DFT results

[DFT (r2SCAN)] Al₂O₃ in R3m, No. 160: formation energy per atom = -3.20 eV per atom; vs measured: Al2O3 (δ): formation enthalpy -1665 kJ/mol (298 K)